Computed values

At the ωB97M-V//r²SCAN+rVV10 level, V(NMe2)4 adsorbed on α-cristobalite SiO2(101) with 4.9 single silanols per nm² (coverage 0.61 per nm², reacted: VC8H26N4 (with H2 from the surface, on O)) (remark: the same calculation in r2SCAN+rVV10 missed its lab check; other products may be lower) shows a reactive adsorption energy from the gas (negative if exothermic) of -2.11 eV. According to vdW-DF2, SiMe3(NMe2) adsorbed on bare TiN(111), ending in Ti (coverage 1.08 per nm², reacted: split into SiC4H10N (on Ti), 2 × H (on Ti) and CH3 (on Ti), 1 Si-C and 2 C-H bonds opened) (remark: the same calculation in r2SCAN+rVV10 missed its lab check; other products may be lower) has a reactive adsorption energy from the gas (negative if exothermic) of -4.51 eV. At the ωB97M-V//r²SCAN+rVV10 level, GaMe3 adsorbed on Si(100)-(2×1), with one F on each dimer atom (coverage 0.85 per nm², reacted: split into GaC2H6 (on Si) and CH3 (on Si), 1 Ga-C bond opened) (remark: not checked against measurements; other products may be lower) shows a reactive adsorption energy from the gas (negative if exothermic) of -1.25 eV. At the r²SCAN+rVV10 level, PCl3 adsorbed on hydroxylated monoclinic HfO2(-111), with 2.3 terminal OH and 2.3 bridging OH per nm² (coverage 0.76 per nm², reacted: split into PCl2 (on Hf and O) and Cl (on Hf), 1 P-Cl bond opened) (remark: not checked against measurements; other products may be lower) shows a reactive adsorption energy from the gas (negative if exothermic) of -2.68 eV. At the RPBE level, SiH$_4$ adsorbate on the clean (110) surface of tantalum (coverage 0.81 per nm², reacted: split into SiH (on Ta) and 3 × H (on Ta), 3 Si-H bonds opened) (remark: the same calculation in r2SCAN+rVV10 missed its lab check) shows a reactive adsorption energy from the gas (negative if exothermic) of -3.50 eV. At the rev-vdW-DF2//r²SCAN+rVV10 level, Si$_2$H$_6$ on the bare p(2×2)-reconstructed Ge(100) surface with buckled dimers (coverage 0.78 per nm², reacted: split into 2 × SiH3 (on Ge), 1 Si-Si bond opened) (remark: the same calculation in r2SCAN+rVV10 missed its lab check; other products may be lower) shows a reactive adsorption energy from the gas (negative if exothermic) of -1.62 eV. According to RPBE-D3//r²SCAN+rVV10, TiCl$_4$ adsorbed at the bare (001) facet of anatase-phase TiO$_2$ (coverage 0.78 per nm², reacted: split into TiCl2 (on O) and 2 × Cl (on Ti), 2 Ti-Cl bonds opened) (remark: not checked against measurements; the real surface's reconstruction is left out; other products may be lower) has a reactive adsorption energy from the gas (negative if exothermic) of -3.33 eV. According to RPBE-D3//r²SCAN+rVV10, BCl$_3$/Si$_{0.5}$Ge$_{0.5}$(100)-p(2×2), bare surface, buckled dimers (coverage 0.82 per nm², reacted: split into BCl2 (on Ge) and Cl (on Si), 1 B-Cl bond opened) (remark: the same calculation in r2SCAN+rVV10 missed its lab check; one random arrangement of the alloy; other products may be lower) has a reactive adsorption energy from the gas (negative if exothermic) of -1.59 eV. According to rev-vdW-DF2, SiHCl$_3$ adsorbate on the clean (110) surface of molybdenum (coverage 0.89 per nm², reacted: split into SiH (on Mo) and 3 × Cl (on Mo), 3 Si-Cl bonds opened) (remark: the same calculation in r2SCAN+rVV10 missed its lab check; other products may be lower) has a reactive adsorption energy from the gas (negative if exothermic) of -5.32 eV. According to rev-vdW-DF2//r²SCAN+rVV10, acetic acid adsorbed on bare monoclinic ZrO2(-111) (coverage 0.75 per nm², reacted: split into C2H3O2 (on Zr) and H (on O), 1 O-H bond opened) (remark: other products may be lower) has a reactive adsorption energy from the gas (negative if exothermic) of -2.46 eV. At the ωB97M-V//r²SCAN+rVV10 level, ZnMe2 adsorbed on bare β-Ga2O3(010) (coverage 0.73 per nm², reacted: split into ZnCH3 (on O) and CH3 (on Ga), 1 Zn-C bond opened) (remark: not checked against measurements; the surface is metastable, as it has a lower form; other products may be lower) shows a reactive adsorption energy from the gas (negative if exothermic) of -3.03 eV. At the HSE06-D3//r²SCAN+rVV10 level, adsorbed SiH$_3$(NiPr$_2$) on bare amorphous InGaZnO$_4$ (coverage 0.86 per nm², reacted: split into SiC6H16N (on Ga and O) and H (on Zn), 1 Si-H bond opened) (remark: not checked against measurements; one small patch, and a learned potential made the glass; other products may be lower) shows a reactive adsorption energy from the gas (negative if exothermic) of -3.01 eV. According to HSE06-D3//r²SCAN+rVV10, hexafluoroacetylacetone (enol) adsorbed on bare α-Al2O3(0001) (coverage 0.73 per nm², reacted: split into C5HO2F6 (on Al) and H (on O), 1 O-H bond opened) (remark: not checked against measurements; other products may be lower) has a reactive adsorption energy from the gas (negative if exothermic) of -2.89 eV. According to r²SCAN+rVV10, CO on a-Si$_3$N$_4$ with 4.3 NH$_2$ and 4.3 NH per nm² (coverage 0.86 per nm², reacted: its C on 1 N and 1 Si, inserted into a surface bond, and in the surface 1 Si-N bond opened) (remark: not checked against measurements; one small patch, and a learned potential made the glass; the surface is metastable, as it has a lower form; other products may be lower) has a reactive adsorption energy from the gas (negative if exothermic) of -0.94 eV. At the vdW-DF2 level, ZnMe2 adsorbed on bare Ir(111) (coverage 0.98 per nm², reacted: split into ZnCH3 (on Ir) and CH3 (on Ir), 1 Zn-C bond opened) (remark: the same calculation in r2SCAN+rVV10 missed its lab check) shows a reactive adsorption energy from the gas (negative if exothermic) of -1.52 eV. At the HSE06-D3//r²SCAN+rVV10 level, SiMe3Cl adsorbed on hydroxylated wurtzite ZnO(10-10), with 3.0 terminal OH, 3.0 bridging OH and 3.0 H2O per nm² (coverage 0.75 per nm², reacted: split into SiC3H10O (with OH from the surface, unbound) and Cl (on Zn), 1 Si-Cl bond opened) (remark: not checked against measurements; other products may be lower) shows a reactive adsorption energy from the gas (negative if exothermic) of -1.46 eV. According to rev-vdW-DF2, XeF$_2$ on Ru(0001)-(1×1)-H with H in fcc hollow sites (coverage 0.99 per nm², reacted: split into Xe (unbound), F (on Ru) and HF (with H from the surface, unbound), 2 Xe-F bonds opened) (remark: not checked against measurements; other products may be lower) has a reactive adsorption energy from the gas (negative if exothermic) of -3.66 eV.